{"compound": "YCsO2", "space_group": "P6_3/mmc", "method": "PBE0", "electronic band gap at the PBE0 level [eV]": 4.98}
{"compound": "Bi2Ca4Se", "space_group": "I-42d", "method": "PBE0", "electronic band gap at the PBE0 level [eV]": 1.96}
{"compound": "α-GaLiO2", "method": "PBE0", "electronic band gap at the PBE0 level [eV]": 6.73, "experiment": "GaLiO2 (Pna21): band gap = 5.2 eV"}
{"compound": "NaTlMg2Cl6", "space_group": "P-31m", "method": "PBE0", "electronic band gap at the PBE0 level [eV]": 6.43}